Computed values

With LAK + Landauer transport, we obtain for F_i in bcc Mo at the asymmetric Σ75 GB (3 -4 0)/(2 -11 10), 52.2° (site ranked 16 of 129 from the most stable by a learned potential, 0.67 solute atoms per nm²) (remark: the same calculation in r2SCAN missed its lab check on pure metals' clean boundaries) a RA_doped − RA_clean of 0.015 fΩ m², an areal resistance of 1.01 fΩ m², an average probability that an electron coming from the (3 -4 0) grain is reflected of 53.9 %, an average probability that an electron coming from the (2 -11 10) grain is reflected of 53.2 % and a Landauer–Büttiker conductance per unit area of 0.5279 ×10¹⁵ S/m².

Calculations on Ti(HCl)NCl2* formation from Ti(NH)Cl3* on N/Ti-terminated TiN(100) with rev-vdW-DF2 (remark: this method puts whole depositions too far uphill; a bond is so stretched that an adsorbate may be little more than its pieces) yield a ΔEr (each adsorbed species calculated separately) of 2.29 eV.

Calculations on electron-impact cracking of GeF2(NH2)2 gas to GeF2(NH2)⁺ + NH2 + 2e⁻ with ωB97M-V//ωB97X-D3(BJ) (remark: not checked against measurements) yield a 0 K thermochemical threshold energy of 12.28 eV.

With B3LYP-D4/C-PCM, we obtain for HF2⁻-mediated Si–N bond scission in aqueous solution at a Si(OH)-NH vertex of the Si4(NH)6 cage (silicon nitride cluster model, H on the other vertices) (3 further explicit waters, etchant at 1 mol/L, direct path with no adduct) (remark: this method missed its lab check; ωB97M-V's Si-N barriers are far below those from measured etch rates) a ΔG at 25 °C from the lower to the upper of the two points defining the ωB97M-V barrier of 19.1 kJ mol⁻¹.

With PBE0-D3(BJ)//ωB97X-D3(BJ), we obtain for the gas-phase dissociative electron attachment e⁻ + YCp2 → YCp⁻ + Cp (remark: not checked against measurements) a 0 K thermochemical threshold energy of 3.66 eV.

Calculations on NH2 over a complete fcc-hollow H adlayer on Ru(0001) (coverage 0.99 per nm², intact) with RPBE (remark: at best metastable, as a reacted form is lower in r2SCAN+rVV10; a bond of the surface opens) yield a shortest bond from adsorbate N to surface Ru of 2.12 Å.

With DFT (r2SCAN), we obtain for a Ga atom (bonded to 4 O; 3.65 Å from the defect) at interstitial H (charge -1; as a hydroxyl; nearest metals Ga at 2.4 Å, Zn at 2.6 Å, In at 2.7 Å, In at 2.7 Å and Zn at 3.0 Å) in amorphous oxide with a metal composition of In:Ga:Zn = 1:3:6 (remark: such values missed their lab check; a learned potential made the glass; metals trap two of the electrons, and in HSE06 such forms are almost never as stable as charge +1) a C_Q (e²qQ/h) of ⁷¹Ga of 23.1 MHz and an asymmetry parameter of the nuclear quadrupole interaction of 0.46.

Calculations on an O atom (neighbours Ga at 1.86 Å (which has 4 O), Zn at 1.94 Å (4 O), In at 2.09 Å (5 O)) in InGaZnO4 (amorphous, quench rate = 3 K/ps) (defect-free, quenched sample 1, 1 eV broadening, energy scale calibrated to ZnO's measured peak) with r2SCAN with half a core hole (remark: such values missed their lab check; a learned potential made the glass) yield a rising-edge energy at 0.25 Mb in the O K-edge absorption spectrum of 531.87 eV, a center of mass of the O K-edge XAS spectrum between 528 and 548 eV of 538.83 eV, a location of the 1st of 4 maxima in the O K-edge absorption cross-section of 534.5 eV, a photon energy of O K-edge absorption peak 2 of 4 of 537.5 eV, a photon energy at the 3rd of 4 O K-edge absorption maxima of 543.0 eV and an O K-edge XAS peak position (4th of 4 peaks) of 544.5 eV.

Calculations on TiI_ad → Ti_ad + I_ad on Ti5Si3 (0001) (Si/Ti termination) with harmonic transition-state theory on rev-vdW-DF2 (remark: this method missed its lab check on barriers; the saddle has no imaginary mode on a rigid slab) yield a log10(k1/s⁻¹), forward step, T = 200 °C of 11.2, a log10(k1/s⁻¹), forward step, T = 300 °C of 11.4 and a log10(k1/s⁻¹), forward step, T = 400 °C of 11.5.

With DD-PBE0 on HSE06 geometries, we obtain for Zn on In's site next to a vacancy of In in bixbyite In2O3 (space group Ia-3) (charge -1, spin 1/2, on the In site with 6 O at a mean 2.18 Å and the In site with 6 O at a mean 2.19 Å, about C1 symmetry, nucleus: O with 1 O at 1.31 Å and 1 In at 2.35 Å, 1.31 Å from the atom with the most spin) a ¹⁷O isotropic hyperfine coupling constant of -41.4 MHz, a uniaxial hyperfine constant b of the oxygen-17 nucleus (A∥ = a + 2b) of -73.5 MHz, an oxygen-17 quadrupole coupling constant (QCC) of -13.8 MHz and a N↑ − N↓ in the atom's Voronoi cell of 0.416 electrons.

With TASK on r2SCAN geometries, we obtain for InAs (F-43m) with Se on 3.12% of the As sites (5.6×10²⁰ cm⁻³) (periodic array of neutral dopants, at the undoped r2SCAN+rVV10 lattice, no spin-orbit coupling) (remark: not checked against measurements) an impurity scattering potential for electrons (rms matrix element times cell volume) at q = 0.90 Å⁻¹ and 1.27 eV from the conduction band edge of 49 eV Å³.

Calculations on the reaction AlH(N(CH3)2)* → Al(N(CH3)2)* + H* on Al-terminated Al3Ti(110) with harmonic transition-state theory on RPBE//rev-vdW-DF2 yield a log10(k1/s⁻¹), forward step, T = 200 °C of 4.6, a log10(k1/s⁻¹), forward step, T = 300 °C of 6.0, a log10(k1/s⁻¹), forward step, T = 400 °C of 7.1 and a log10 kb (s⁻¹ per site, unit coverages) at 300 °C of 11.2.